Within optB88-vdW//rev-vdW-DF2, the reaction Rh(EtCp)(cod)* → Rh(cyclo[CCH2CH2CHCHCH2CH2CH])(EtCp)* + H* on Rh(211) (cod: 1,5-cyclooctadiene) (remark: the same calculation in rev-vdW-DF2 missed its lab check) is found to have an activation barrier from the adsorbed reactant of 0.55 eV and an energy of the transition state relative to the gas-phase reactant of -2.61 eV.
Within RPBE//rev-vdW-DF2, the reaction CH2F2* → CHF2* + H* on Ir(211) (remark: the reactant is unbound in this method, so this means little) is found to have an activation barrier from the adsorbed reactant of 0.46 eV.
Within optB88-vdW//rev-vdW-DF2, the dissociation of adsorbed HCHO into adsorbed HCO and H on Mo(321) (remark: the same calculation in rev-vdW-DF2 missed its lab check) is found to have an activation barrier from the adsorbed reactant of 0.52 eV and an energy of the transition state relative to the gas-phase reactant of -1.94 eV.
the conversion of surface-bound H2 to 2 H adatoms on the Ru(0001) facet with an EtCp surface density of 1.3 per nm² (supercell area of 1.59 nm²) was studied in r2SCAN+rVV10//rev-vdW-DF2 (remark: the same calculation in rev-vdW-DF2 missed its lab check on clean surfaces' barriers; an adsorbed state may be short-lived), where its activation barrier from the adsorbed reactant equals 0.02 eV.
the reaction CH2CH* → CH2* + CH* on Si-terminated C54-TiSi2(111) was studied in optB88-vdW//rev-vdW-DF2 (remark: the same calculation in rev-vdW-DF2 missed its lab check), where its activation barrier from the adsorbed reactant equals 1.06 eV.
Within rev-vdW-DF2, TiNI* → TiI* + N* on TiN(100) (N/Ti-terminated) (remark: this method missed its lab check) is found to have an activation barrier from the adsorbed reactant of 3.09 eV.